Computed values

With EAM (force field), we obtain for FeCo2Pt (I-4m2) a GH of 46.59 GPa, a Hill Young's modulus EH of 129.0 GPa, a second-order elastic constant C11 of 221.9 GPa, a second-order elastic constant C12 of 165.7 GPa, a second-order elastic constant C13 of 177.1 GPa and a second-order elastic constant C33 of 196.4 GPa.
Calculations on the tetragonal CaNi4Si2 (001) surface (P4_2/mnm) (film 9.0 angstroms in thickness) with PBEsol yield a work function Φ of 4.05 eV.
Calculations on the tetragonal RhCo (101) surface (P4/mmm) (film 10.5 angstroms in thickness) with PBEsol yield a work function Φ of 5.18 eV.
Calculations on the (11-20) surface of RbNaPb2As2 (P3m1) (10.7 Å film) with HSE06 yield a γ_surf of 0.39 J/m².
With LDA, we obtain for a neutral indium-site vacancy (V_In) (site 3 of 6) in rhombohedral In6AlP6Sb (R3m) (simulation box of 42 atoms) (remark: doubtful) a total spin magnetic moment of the cell of 0.142 Bohr magnetons and a largest local spin magnetic moment μ_spin of 0.025 Bohr magnetons.
Calculations on the tetragonal RbLiZnO2 (100) surface (I-4m2) (film 7.0 angstroms in thickness) with HSE06 yield a calculated min. direct gap of 3.145 eV.
With r2SCAN-L, we obtain for a neutral indium-site vacancy (V_In) in monoclinic Rb2TlInO4 (P2/m) (32-atom supercell, elemental reference states) (remark: doubtful: it includes the strain energy of another functional's geometry) an E_f of 8.42 eV.
Calculations on monoclinic BaSr2Au3O6 (C2/m) with r2SCAN+D3(BJ)-ATM yield a cell volume per atom of 20.7 A^3/atom.
With PBEsol, we obtain for rhombohedral SrIrZn2 (R3m) (remark: doubtful) a density of states within about 0.4 eV of the Fermi energy of 0.456 states/eV per atom.
Calculations on a neutral Y interstitial in MgY2Cu2 (P4/mbm) (30-atom cell) with PBEsol yield a density of states within about 0.4 eV of the Fermi energy of 0.742 states/eV per atom.
Calculations on orthorhombic Sr3PtAlIn2Sn2 (Amm2) with HSE06 (remark: doubtful: it includes the strain energy of another functional's geometry) yield an energy of mixing ΔE_mix (reference states: Sr3PtIn3Sn2 and Sr3PtAl3Sn2, both in space group P-62m) of -0.461 meV per atom.
With r2SCAN, we obtain for the rhombohedral Na2Li2PbSb2 (0001) surface (R-3m) (film 8.4 angstroms in thickness) a conduction band minimum below the vacuum level of 1.69 eV.